Computed values

Q: What does DFT-PBE give for Ru2Al9 (P2_1/c)?
A: The atomic volume is 16.5 Å^3/atom.

Task: estimate the vdW-DF-cx result for Cs5NaSe3 (P-62m).
Answer: formation energy per atom -1.18 eV/atom

Q: What does rev-vdW-DF2 give for WBiI (P-6m2) (at 4 GPa)?
A: The dilatation ΔV/V is -6.562 %.

Q: What does DFT-PBE give for In2B5AlN8 (P3m1) (biaxial ε∥ = -1%, (0001) plane)?
A: The atomic volume is 8.6 Å^3/atom.

Q: What does DFT (LDA) give for Co2Ni3Si10 (R-3m) (under uniaxial strain of +1% in the [0001] direction)?
A: The DOS within ~0.4 eV of EF is 0.184 states/eV per atom.

Task: estimate the DFT-PBEsol result for TiTaNi2Al4 (Pmm2) ([001]–[010] shear strain: +1.5%).
Answer: density of states at the Fermi level 0.658 states/eV per atom, energy relative to the unstrained structure 0.250 meV/atom and shearing stress (τ) 0.379 GPa

Q: What does PBE+U give for KGd2CuSe4 (Cmcm)?
A: The unit cell dimension a is 4.161 Å, the b lattice parameter is 14.23 Å and the unit cell dimension c is 14.49 Å.

Task: estimate the PET-OMat-S (machine-learned potential) result for VNbN2 (P-6m2) (biaxial ε∥ = +3%, (11-20) plane).
Answer: atomic volume 10.2 Å^3/atom

Task: estimate the DFT-PBEsol result for Zr3CN2 (P-3m1) (biaxial ε∥ = -1.5%, (11-20) plane).
Answer: DOS within ~0.2 eV of EF 0.292 states/eV per atom, energy relative to the unstrained structure 9.238 meV/atom and mean biaxial stress (tension positive) -8.341 GPa

Task: estimate the DFT-PBE result for In5Ga3Se8 (C2).
Answer: orientationally averaged effective hole mass (harmonic average) 0.270 m0

Q: What does CHGNet 0.3.0 (machine-learned potential) give for chalcopyrite MgSiN2 (I-42d)?
A: The atomic volume is 10.8 Å^3/atom.

Task: estimate the vdW-DF-cx result for HfZrO4 (R-3m) (remark: doubtful: it includes the strain energy of another functional's geometry).
Answer: formation energy per atom -3.65 eV/atom

Q: What does DFT-PBE give for ScP (Fm-3m) (lattice fixed to that of ScAs)?
A: The mean nearest-neighbor separation is 2.741 Å and the average of the 6 shortest interatomic distances from the P site is 2.741 Å.

Task: estimate the PBE0@PBE result for a 2D sheet of Ge2BiSb3Te8 (under an in-plane biaxial strain of +0.75%).
Answer: calculated min. direct gap 1.369 eV

Task: estimate the MACE-MPA-0 (machine-learned potential) result for Re2CuAl (Pmmm) (remark: without LO-TO splitting).
Answer: maximum zone-center phonon frequency (no LO-TO splitting) 303 cm^-1

Task: estimate the DFT-PBE result for TiNbO4 (P-42_1m).
Answer: unit cell dimension a 4.766 Å, unit cell dimension c 6.020 Å, theoretical density 4.973 g/cm³, mean nearest-neighbor separation 2.003 Å and shortest Nb–X distance (X any atom) 1.992 Å

Task: estimate the MACE-MPA-0+D3(BJ) (machine-learned potential) result for PbBr2 (P4_2/mnm) (under biaxial strain of +1% in the (001) plane, other dimensions fixed).
Answer: energy relative to the unstrained structure 1.340 meV/atom and mean biaxial stress (tension positive) 0.548 GPa

Task: estimate the DFT-r2SCAN result for Li6NCl3 (I4/m).
Answer: calculated bandgap energy 3.00 eV

Q: What does PET-MAD-S 1.6 (machine-learned potential) give for Na9Sn4 (Cmcm) (under biaxial strain of +3% in the (001) plane, other dimensions fixed)?
A: The energy relative to the unstrained structure is 8.102 meV/atom and the mean biaxial stress (tension positive) is 1.456 GPa.

Q: What does HSEsol give for marcasite-type RuAs2?
A: The calculated min. direct gap is 1.404 eV.

Task: estimate the DFT-PBEsol result for AuSbZr2O6 (P4/mmm).
Answer: atomic volume 13.4 Å^3/atom

Task: estimate the DFT (LDA) result for RbAlO2 (Fd-3m) (on the lattice of CsAlO2).
Answer: Hill shear modulus 40.21 GPa, isotropic Young's modulus in the Voigt–Reuss–Hill (VRH) scheme 105.1 GPa, elastic constant C11 110.8 GPa, elastic constant C12 80.79 GPa and elastic constant C44 75.80 GPa

Task: estimate the SevenNet-l3i5 (machine-learned potential) result for TaNb3N4 (R-3m) (under an applied pressure of 4 GPa).
Answer: atomic volume 10.8 Å^3/atom

Task: estimate the SevenNet-0 (machine-learned potential) result for CdMnSSe (Cm) (under biaxial strain of -1.5% in the (001) plane, other dimensions fixed).
Answer: energy relative to the unstrained structure 3.823 meV/atom and mean biaxial stress (tension positive) -1.602 GPa